Computed values

trigonal Sc2Ge2Se5 (space group P-3m1, no. 164), 2D sheet, 1 layer
functional: rev-vdW-DF2
cleavage energy: 0.28 J/m^2

rutile tin dioxide, N substituting for O, 1 in 16
functional: MACE-MPA-0 (machine-learned potential)
substitutional energy: 4.42 eV

MoSTe, Sb substituting for Te in a sheet, 1 in 12
functional: DFT-PBEsol
unit-cell parameter a: 3.323 Å
z_max − z_min of the atomic positions: 3.424 Å
average distance from the dopant site to its 3 nearest neighbors: 2.762 Å
relative variation of the area per atom: 0.574 %

palladium
functional: DFT (r2SCAN)
remark: doubtful
electronic DOS in a window of about ±0.4 eV centered on the Fermi energy: 1.603 states/eV per atom